First-principles data

Within r2SCAN, PtGeSe (Pca21) is found to have a mean Bader effective charge QB of Pt of -0.44 e, a mean Bader effective charge QB of Ge of 0.78 e and a mean Bader effective charge QB of Se of -0.35 e.